{"compound": "an extra Sn atom in silicon-rich hydrogenated amorphous silicon nitride (SiN:H) with 13% H", "system": "charge 0, mean over cells", "method": "DD-PBE0 on r2SCAN geometries", "remark": "not checked against measurements; the glass is a bond-switching model; a lower path may be missing", "ΔE‡ for 10 Å migration from the lowest-energy site [eV]": 4.67}
{"compound": "amorphous Ta2O5 with one added Rh atom", "system": "charge 0, mean over cells", "method": "PBEsol on r2SCAN geometries", "remark": "not checked against measurements; a learned potential made the glass", "ΔE‡ for 10 Å migration from the lowest-energy site [eV]": 1.23}
{"compound": "amorphous Zn2SiO4 with one added Rh atom", "system": "charge 0, mean over cells", "method": "HSE06 on r2SCAN geometries", "remark": "not checked against measurements; a learned potential made the glass; a lower path may be missing; the glass settles at the lowest site, which raises the barrier", "ΔE‡ for 10 Å migration from the lowest-energy site [eV]": 2.16}
{"compound": "an extra Rh atom in amorphous SrTiO3", "system": "charge 0, mean over cells", "method": "PBEsol on r2SCAN geometries", "remark": "not checked against measurements; a learned potential made the glass", "ΔE‡ for 10 Å migration from the lowest-energy site [eV]": 1.47}
{"compound": "an extra Sn atom in amorphous La2O3", "system": "charge +2, mean over cells", "method": "DD-PBE0 on r2SCAN geometries", "remark": "not checked against measurements; a learned potential made the glass; a saddle is unconfirmed; a lower path may be missing; the glass settles at the lowest site, which raises the barrier", "ΔE‡ for 10 Å migration from the lowest-energy site [eV]": 5.10}
{"compound": "amorphous La2O3 with one added Cs atom", "system": "charge +1, mean over cells", "method": "r2SCAN+rVV10 on r2SCAN geometries", "remark": "not checked against measurements; a learned potential made the glass; a saddle is unconfirmed; a lower path may be missing; the glass settles at the lowest site, which raises the barrier", "ΔE‡ for 10 Å migration from the lowest-energy site [eV]": 3.38}
{"compound": "amorphous SnO2 with one added Co atom", "system": "charge +2, mean over cells", "method": "r²SCAN", "remark": "not checked against measurements; a learned potential made the glass; a lower path may be missing", "ΔE‡ for 10 Å migration from the lowest-energy site [eV]": 2.62}
{"compound": "amorphous La2Hf2O7 with one added Ni atom", "system": "charge 0, mean over cells", "method": "PBEsol on r2SCAN geometries", "remark": "not checked against measurements; a learned potential made the glass", "ΔE‡ for 10 Å migration from the lowest-energy site [eV]": 1.47}
{"compound": "extra Ge atom in amorphous sp²-bonded BN", "system": "charge 0, mean over cells", "method": "r²SCAN", "remark": "not checked against measurements; the glass is a bond-switching model; the guest binds to a flaw of the glass in some cells; a lower path may be missing; the glass settles at the lowest site, which raises the barrier; may be too low, as a lower state was found", "ΔE‡ for 10 Å migration from the lowest-energy site [eV]": 3.79}
{"compound": "amorphous HfAl2O5 with one added Na atom", "system": "charge +1, mean over cells", "method": "r2SCAN+rVV10 on r2SCAN geometries", "remark": "not checked against measurements; a learned potential made the glass; a lower path may be missing", "ΔE‡ for 10 Å migration from the lowest-energy site [eV]": 2.30}
{"compound": "amorphous Ga2O3 with one added Ni atom", "system": "charge +2, mean over cells", "method": "r²SCAN", "remark": "not checked against measurements; a learned potential made the glass", "ΔE‡ for 10 Å migration from the lowest-energy site [eV]": 2.59}
{"compound": "added In atom in a-SiCN:H (H content 21 at.%)", "system": "charge +1, mean over cells", "method": "HSE06 on r2SCAN geometries", "remark": "not checked against measurements; the glass is a bond-switching model; the guest binds to a flaw of the glass in some cells; the glass settles at the lowest site, which raises the barrier; a lower path may be missing", "ΔE‡ for 10 Å migration from the lowest-energy site [eV]": 3.03}
{"compound": "amorphous HfO2 with one added K atom", "system": "charge +1, mean over cells", "method": "DD-PBE0 on r2SCAN geometries", "remark": "not checked against measurements; a learned potential made the glass; a lower path may be missing; may be too low, as a lower state was found", "ΔE‡ for 10 Å migration from the lowest-energy site [eV]": 4.45}
{"compound": "amorphous La2O3 with one added Ni atom", "system": "charge +2, mean over cells", "method": "r2SCAN+rVV10 on r2SCAN geometries", "remark": "not checked against measurements; a learned potential made the glass; may be too low, as a lower state was found", "ΔE‡ for 10 Å migration from the lowest-energy site [eV]": 2.80}
{"compound": "amorphous Si3N4 with one added Au atom", "system": "charge +1, mean over cells", "method": "PBEsol on r2SCAN geometries", "remark": "not checked against measurements; a learned potential made the glass; the guest binds to a flaw of the glass in some cells; a lower path may be missing", "ΔE‡ for 10 Å migration from the lowest-energy site [eV]": 3.51}
{"compound": "an extra Ni atom in amorphous SiO2 of low density", "system": "charge 0, mean over cells", "method": "DD-PBE0 on r2SCAN geometries", "remark": "not checked against measurements; the glass is a bond-switching model; an electronic state is unsure", "ΔE‡ for 10 Å migration from the lowest-energy site [eV]": 1.25}
{"compound": "amorphous Nb2O5 with one added Ir atom", "system": "charge +3, mean over cells", "method": "r²SCAN", "remark": "not checked against measurements; a learned potential made the glass; a lower path may be missing; a saddle is unconfirmed; the glass settles at the lowest site, which raises the barrier", "ΔE‡ for 10 Å migration from the lowest-energy site [eV]": 2.99}
{"compound": "amorphous Zn2SiO4 with one added Co atom", "system": "charge +2, mean over cells", "method": "r²SCAN", "remark": "not checked against measurements; a learned potential made the glass", "ΔE‡ for 10 Å migration from the lowest-energy site [eV]": 1.85}
{"compound": "one additional La atom in a low-density amorphous SiO2 network", "system": "charge +1, mean over cells", "method": "PBEsol on r2SCAN geometries", "remark": "not checked against measurements; the glass is a bond-switching model; a lower path may be missing; charge or spin leaves the guest in some cells", "ΔE‡ for 10 Å migration from the lowest-energy site [eV]": 2.67}
{"compound": "amorphous GeSe with one added Li atom", "system": "charge +1, mean over cells", "method": "r2SCAN+rVV10 on r2SCAN geometries", "remark": "not checked against measurements; a learned potential made the glass", "ΔE‡ for 10 Å migration from the lowest-energy site [eV]": 0.55}
{"compound": "H-free amorphous silicon oxycarbide (9% C) with one extra Ge atom", "system": "charge 0, mean over cells", "method": "DD-PBE0 on r2SCAN geometries", "remark": "not checked against measurements; the glass is a bond-switching model; an electronic state is unsure", "ΔE‡ for 10 Å migration from the lowest-energy site [eV]": 3.28}
{"compound": "amorphous Ta3N5 with one added Y atom", "system": "charge +3, mean over cells", "method": "PBEsol on r2SCAN geometries", "remark": "not checked against measurements; a learned potential made the glass; a lower path may be missing", "ΔE‡ for 10 Å migration from the lowest-energy site [eV]": 4.27}
{"compound": "an extra In atom in amorphous LaAlO3", "system": "charge +3, mean over cells", "method": "HSE06 on r2SCAN geometries", "remark": "not checked against measurements; a learned potential made the glass; a lower path may be missing", "ΔE‡ for 10 Å migration from the lowest-energy site [eV]": 3.38}